Calculated properties

WC gives La4Cu3Zn in P4/mmm (at 8 GPa) a D(E) averaged from about 0.2 eV below to about 0.2 eV above EF of 1.058 states/eV per atom.
mBEEF predicts that PtNiAl2 in P4/mmm has a D(E) averaged from about 0.2 eV below to about 0.2 eV above EF of 0.355 states/eV per atom, a mean Fermi velocity ⟨vF⟩ of 7.547 10⁵ m/s and an energy difference ΔE with respect to the Fm-3m phase of 33.92 meV atom⁻¹.
SG4 predicts that CdMgN₂Rh₂ in P4/mmm has a D(E) averaged from about 0.2 eV below to about 0.2 eV above EF of 0.484 states/eV per atom.
AM05 predicts that BaCu2P2 in P4/nmm has a D(E) averaged from about 0.2 eV below to about 0.2 eV above EF of 0.382 states/eV per atom.
HSE06 hybrid DFT predicts that Pb₂Pd in I4/mcm has a D(E) averaged from about 0.2 eV below to about 0.2 eV above EF of 0.415 states/eV per atom.
HSE06+D3(BJ) predicts that BiGa3S2Te4 in R3m has a D(E) averaged from about 0.2 eV below to about 0.2 eV above EF of 0.221 states/eV per atom.
optB88-vdW gives Al₃CoRh₂Ti₃ in P-62m a D(E) averaged from about 0.2 eV below to about 0.2 eV above EF of 0.618 states/eV per atom, a spin polarization P close to the Fermi level of 13.53 % and a maximum site-projected spin moment of 0.429 μ_B.
DFT (PBEsol) gives CdNZr₂ in R-3m a D(E) averaged from about 0.2 eV below to about 0.2 eV above EF of 0.540 states/eV per atom, a mean Fermi velocity ⟨vF⟩ of 3.898 10⁵ m/s, a shear modulus (VRH average) of 67.16 GPa, a Young's modulus (Voigt–Reuss–Hill average) of 171.8 GPa, a C11 of 247.6 GPa and a C12 of 58.72 GPa.
r2SCAN-L predicts that PPd₂SnSr in I4mm has a D(E) averaged from about 0.2 eV below to about 0.2 eV above EF of 0.445 states/eV per atom.
r2SCAN+SOC gives V2IrC in R3m a D(E) averaged from about 0.2 eV below to about 0.2 eV above EF of 0.493 states/eV per atom and a mean Fermi velocity ⟨vF⟩ of 3.176 10⁵ m/s.
DFT (PBEsol) predicts that ZrAuCu2 in Pmm2 (on the lattice of ZrAuAg2) has a D(E) averaged from about 0.2 eV below to about 0.2 eV above EF of 0.622 states/eV per atom, a mean Fermi velocity ⟨vF⟩ of 4.519 10⁵ m/s, an unscreened plasma energy averaged over polarisation directions of 4.790 eV and a product of resistivity and electron mean free path, averaged over directions of 11.42 10⁻¹⁶ Ω m².
DFT (PBEsol) predicts that AgAlB₄ in P6/mmm has a D(E) averaged from about 0.2 eV below to about 0.2 eV above EF of 0.144 states/eV per atom.
WC gives HfSnTi in I4mm a D(E) averaged from about 0.2 eV below to about 0.2 eV above EF of 0.809 states/eV per atom and a mean Fermi velocity ⟨vF⟩ of 2.270 10⁵ m/s.
r2SCAN+SOC predicts that BaZnGa2Al in I-4m2 has a D(E) averaged from about 0.2 eV below to about 0.2 eV above EF of 0.324 states/eV per atom.
DFT-LDA gives Cu₅TeY in P4/mmm a D(E) averaged from about 0.2 eV below to about 0.2 eV above EF of 0.463 states/eV per atom.
r2SCAN meta-GGA gives AgCuSn₂ in P4/mmm a D(E) averaged from about 0.2 eV below to about 0.2 eV above EF of 0.315 states/eV per atom and a mean Fermi velocity ⟨vF⟩ of 10.12 10⁵ m/s.
DFT-LDA predicts that In₂Pd in I4/mcm ((100) in-plane biaxial strain of +0.8%) has a D(E) averaged from about 0.2 eV below to about 0.2 eV above EF of 0.384 states/eV per atom.
HSE06 hybrid DFT gives Al₅CoNi in Cm a D(E) averaged from about 0.2 eV below to about 0.2 eV above EF of 0.316 states/eV per atom.
DFT-LDA predicts that MoSi2-type Au2Al in I4/mmm has a D(E) averaged from about 0.2 eV below to about 0.2 eV above EF of 0.233 states/eV per atom and a mean Fermi velocity ⟨vF⟩ of 11.63 10⁵ m/s.
optB88-vdW gives B₄Ir in R-3m a D(E) averaged from about 0.2 eV below to about 0.2 eV above EF of 0.338 states/eV per atom.
r2SCAN+SOC gives D019 MoRh3 in P63/mmc a D(E) averaged from about 0.2 eV below to about 0.2 eV above EF of 0.793 states/eV per atom.
HSE06 hybrid DFT gives CdMgPd₃Si in R3m (under uniaxial strain of +0.8% in the [1-100] direction) a D(E) averaged from about 0.2 eV below to about 0.2 eV above EF of 0.148 states/eV per atom, a strain energy per atom of 0.461 meV atom⁻¹ and a uniaxial normal stress (compression negative) of 1.151 GPa.
HLE17 predicts that Co₂GaY₃ in P4/mmm ((001) in-plane biaxial strain of -2.25%) has a D(E) averaged from about 0.2 eV below to about 0.2 eV above EF of 0.503 states/eV per atom, a spin polarization P close to the Fermi level of -8.22 % and a maximum site-projected spin moment of 1.465 μ_B.
HSE06 hybrid DFT predicts that AlGaNbTi in Pmmm ((100) in-plane biaxial strain of +2%) (remark: doubtful: the k-mesh, or the interpolation on it, may be too coarse) has a D(E) averaged from about 0.2 eV below to about 0.2 eV above EF of 0.423 states/eV per atom.
WC predicts that BaCa in P-3m1 has a D(E) averaged from about 0.2 eV below to about 0.2 eV above EF of 1.494 states/eV per atom.
SCAN gives Cr₂Tl in I4/mmm a D(E) averaged from about 0.2 eV below to about 0.2 eV above EF of 0.757 states/eV per atom and a mean Fermi velocity ⟨vF⟩ of 3.603 10⁵ m/s.
optPBE-vdW predicts that GaScSeTe₂ in R-3m has a D(E) averaged from about 0.2 eV below to about 0.2 eV above EF of 0.456 states/eV per atom.
r2SCAN+rVV10+SOC predicts that Al₄CaCuGe₂ in R-3m has a D(E) averaged from about 0.2 eV below to about 0.2 eV above EF of 0.192 states/eV per atom.
DFT (PBEsol) predicts that Co₂Si (dicobalt silicide) in Fm-3m ((001) in-plane biaxial strain of +2%) has a D(E) averaged from about 0.2 eV below to about 0.2 eV above EF of 1.438 states/eV per atom, a mean Fermi velocity ⟨vF⟩ of 2.965 10⁵ m/s, a spin polarization P close to the Fermi level of -39.71 %, a maximum site-projected spin moment of 0.289 μ_B, a strain energy per atom of 8.654 meV atom⁻¹ and a direction-averaged in-plane stress σip (positive for tension) of 5.760 GPa.
DFT-LDA gives LaCu4Pd in F-43m a D(E) averaged from about 0.2 eV below to about 0.2 eV above EF of 0.523 states/eV per atom.
DFT (PBEsol) gives AuNiSrZn in R3m (with the lattice vectors of SrNiCuZn) a D(E) averaged from about 0.2 eV below to about 0.2 eV above EF of 0.403 states/eV per atom and a mean Fermi velocity ⟨vF⟩ of 5.518 10⁵ m/s.
TM gives AlHfTi₆ in P-6m2 a D(E) averaged from about 0.2 eV below to about 0.2 eV above EF of 0.874 states/eV per atom.